Computed values

Boltzmann equation in r²SCAN run on tetragonal ZnBeS2 [#115], temperature: 300 finished: Tr(κL)/3 at 300 K from DFT (r2SCAN) and the Boltzmann transport equation = 27.66 W/m-K, r2SCAN phonon thermal conductivity κph in the direction of poorest heat conduction at 300 K = 20.7 W/m-K, max-to-min anisotropy ratio of the phonon thermal conductivity at 300 K from r²SCAN BTE calculations = 1.50, mean phonon Γ/ω at 300 K (r2SCAN BTE) = 0.60 %, coherence fraction κC/(κP + κC) at 300 K from r2SCAN BTE calculations = 0.00 %
Boltzmann equation in r²SCAN run on tetragonal ZnAl2SiN4 [#121], temperature: 300 finished: Tr(κL)/3 at 300 K from DFT (r2SCAN) and the Boltzmann transport equation = 70.46 W/m-K, r2SCAN phonon thermal conductivity κph in the direction of poorest heat conduction at 300 K = 69.6 W/m-K, max-to-min anisotropy ratio of the phonon thermal conductivity at 300 K from r²SCAN BTE calculations = 1.04, mean phonon Γ/ω at 300 K (r2SCAN BTE) = 0.41 %, coherence fraction κC/(κP + κC) at 300 K from r2SCAN BTE calculations = 0.24 %
Boltzmann equation in r²SCAN+rVV10 run on orthorhombic CuHg2CdGaTe5 [#20], temperature: 300 finished: Tr(κL)/3 at 300 K from DFT (r2SCAN) and the Boltzmann transport equation = 0.75 W/m-K, κ_lat along the lowest-conductivity axis (T = 300 K, BTE, r²SCAN) = 0.51 W/m-K, max-to-min anisotropy ratio of the phonon thermal conductivity at 300 K from r²SCAN BTE calculations = 1.80, mean phonon Γ/ω (r2SCAN+vdW, 300 K) = 4.1 %, coherence fraction κC/(κP + κC) at 300 K from r2SCAN BTE calculations = 15.76 %
Boltzmann equation in r²SCAN run on PtSnO4 [Pmn21], temperature: 300 finished: Tr(κL)/3 at 300 K from DFT (r2SCAN) and the Boltzmann transport equation = 30.55 W/m-K, mean fractional phonon linewidth ⟨Γ/ω⟩ at T = 300 K from r²SCAN = 0.5 %, coherence fraction κC/(κP + κC) at 300 K from r2SCAN BTE calculations = 1.00 %
Boltzmann equation in r²SCAN run on tetragonal Al4GeO8 [#115], temperature: 300 finished: Tr(κL)/3 at 300 K from DFT (r2SCAN) and the Boltzmann transport equation = 32.78 W/m-K, r2SCAN phonon thermal conductivity κph in the direction of poorest heat conduction at 300 K = 31.3 W/m-K, max-to-min anisotropy ratio of the phonon thermal conductivity at 300 K from r²SCAN BTE calculations = 1.07, mean phonon Γ/ω at 300 K (r2SCAN BTE) = 0.63 %, coherence fraction κC/(κP + κC) at 300 K from r2SCAN BTE calculations = 1.04 %
Boltzmann equation in r²SCAN+rVV10 run on tetragonal CdZnS2 [#115], temperature: 300 finished: Tr(κL)/3 at 300 K from DFT (r2SCAN) and the Boltzmann transport equation = 13.40 W/m-K, κ_lat along the lowest-conductivity axis (T = 300 K, BTE, r²SCAN) = 12.30 W/m-K, max-to-min anisotropy ratio of the phonon thermal conductivity at 300 K from r²SCAN BTE calculations = 1.13, mean phonon Γ/ω (r2SCAN+vdW, 300 K) = 0.9 %, coherence fraction κC/(κP + κC) at 300 K from r2SCAN BTE calculations = 0.42 %
Boltzmann equation in r²SCAN run on trigonal CuScTe2 [#156], temperature: 300 finished: Tr(κL)/3 at 300 K from DFT (r2SCAN) and the Boltzmann transport equation = 3.67 W/m-K, κ_lat along the lowest-conductivity axis (T = 300 K, BTE, r²SCAN) = 3.09 W/m-K, max-to-min anisotropy ratio of the phonon thermal conductivity at 300 K from r²SCAN BTE calculations = 1.29, mean phonon Γ/ω at 300 K (r2SCAN BTE) = 2.75 %, coherence fraction κC/(κP + κC) at 300 K from r2SCAN BTE calculations = 2.73 %
Boltzmann equation in r²SCAN run on Al2Si2O7 [P-1], temperature: 300 finished: Tr(κL)/3 at 300 K from DFT (r2SCAN) and the Boltzmann transport equation = 24.92 W/m-K, r2SCAN phonon thermal conductivity κph in the direction of poorest heat conduction at 300 K = 21.5 W/m-K, max-to-min anisotropy ratio of the phonon thermal conductivity at 300 K from r²SCAN BTE calculations = 1.27, mean phonon Γ/ω at 300 K (r2SCAN BTE) = 0.98 %, coherence fraction κC/(κP + κC) at 300 K from r2SCAN BTE calculations = 1.55 %